Q: What does DFT-PBEsol give for Al2BiO6Sc in #121 (under 16 GPa)?
A: The a-axis lattice constant is 5.059 Å, the c-axis lattice parameter is 7.354 Å, the volumetric mass density is 7.128 g/cm³, the mean nearest-neighbour (NN) spacing is 1.930 Å, the minimum first-shell distance around Al is 1.838 Å and the longest Al–neighbour distance in the first coordination sphere is 1.858 Å.

Q: What does PBE+D3(BJ) give for W3SnSSe7 in P3m1 (-0.8% biaxial strain in the (0001) plane)?
A: The a-axis lattice constant is 3.276 Å, the c-axis lattice parameter is 26.22 Å, the volumetric mass density is 8.554 g/cm³, the mean nearest-neighbour (NN) spacing is 2.582 Å, the minimum first-shell distance around Sn is 2.795 Å and the longest Sn–neighbour distance in the first coordination sphere is 2.800 Å.

Task: estimate the DFT-PBE result for CoNiSi6Ti in #107.
Answer: a-axis lattice constant 3.658 Å, c-axis lattice parameter 19.19 Å, volumetric mass density 4.319 g/cm³, mean nearest-neighbour (NN) spacing 2.355 Å, minimum first-shell distance around Co 2.273 Å and longest Co–neighbour distance in the first coordination sphere 2.345 Å

Task: estimate the DFT-PBE result for ordered Na0.5Li0.5Ni2O3 in #164.
Answer: a-axis lattice constant 2.950 Å, c-axis lattice parameter 14.86 Å, volumetric mass density 5.347 g/cm³ and mean nearest-neighbour (NN) spacing 2.043 Å

Task: estimate the DFT-PBE result for ordered NiSi0.25Ge0.75 in #6 (+0.8% equibiaxial strain in (010)).
Answer: a-axis lattice constant 5.397 Å, lattice constant b 3.410 Å, c-axis lattice parameter 5.847 Å, volumetric mass density 7.418 g/cm³, mean nearest-neighbour (NN) spacing 2.344 Å and minimum first-shell distance around Si 2.285 Å

Q: What does PBE+D3(BJ) give for In4Se3S in P3m1 (+1.2% biaxial strain in the (0001) plane)?
A: The a-axis lattice constant is 4.047 Å, the c-axis lattice parameter is 16.32 Å, the volumetric mass density is 5.224 g/cm³, the mean nearest-neighbour (NN) spacing is 2.641 Å, the minimum first-shell distance around Se is 2.661 Å and the longest Se–neighbour distance in the first coordination sphere is 2.664 Å.

Q: What does DFT-PBE give for Ba3Mg2Bi3 in P-4m2 (at 6 GPa)?
A: The a-axis lattice constant is 4.797 Å, the c-axis lattice parameter is 11.11 Å, the volumetric mass density is 7.063 g/cm³, the mean nearest-neighbour (NN) spacing is 3.366 Å, the minimum first-shell distance around Ba is 3.301 Å and the longest Ba–neighbour distance in the first coordination sphere is 3.508 Å.

Task: estimate the DFT-PBEsol result for AlGaCO in R3m.
Answer: a-axis lattice constant 3.244 Å, c-axis lattice parameter 15.72 Å, volumetric mass density 4.335 g/cm³, mean nearest-neighbour (NN) spacing 1.930 Å, minimum first-shell distance around C 1.917 Å and longest C–neighbour distance in the first coordination sphere 1.922 Å

Task: estimate the DFT-PBEsol result for B1 silver bromide (+1% equibiaxial strain in (111)).
Answer: a-axis lattice constant 5.683 Å, volumetric mass density 6.797 g/cm³, mean nearest-neighbour (NN) spacing 2.842 Å, minimum first-shell distance around Ag 2.842 Å, longest Ag–neighbour distance in the first coordination sphere 2.842 Å and ε⊥ (normal to the (111) plane) -1.550 %
In experiments on unstrained AgBr (Fm-3m), the density is 6.47 g/cm³ (single crystal, 293 K). In experiments on unstrained AgBr (fcc, Fm-3m), a = 5.774 Å.

Q: What does DFT-PBEsol give for ordered Cs0.5Li0.5CuCl3 in #119 (under 1.5 GPa)?
A: The a-axis lattice constant is 6.671 Å, the c-axis lattice parameter is 9.674 Å, the volumetric mass density is 3.700 g/cm³, the mean nearest-neighbour (NN) spacing is 2.474 Å and the mean first-shell distance at the Cu site is 2.259 Å.

Q: What does DFT-r2SCAN give for ordered Mg0.25Cd0.25Hg0.5Te in #25 (ε_[001] = -0.75%, uniaxial)?
A: The a-axis lattice constant is 4.655 Å, the lattice constant b is 9.300 Å, the c-axis lattice parameter is 6.459 Å, the volumetric mass density is 6.226 g/cm³, the mean nearest-neighbour (NN) spacing is 2.817 Å and the minimum first-shell distance around Hg is 2.844 Å.

Q: What does DFT-PBE give for In2Ir in #70 (-0.8% equibiaxial strain in (010))?
A: The a-axis lattice constant is 5.365 Å, the lattice constant b is 10.04 Å, the c-axis lattice parameter is 18.14 Å, the volumetric mass density is 11.47 g/cm³, the mean nearest-neighbour (NN) spacing is 2.750 Å and the minimum first-shell distance around Ir is 2.723 Å.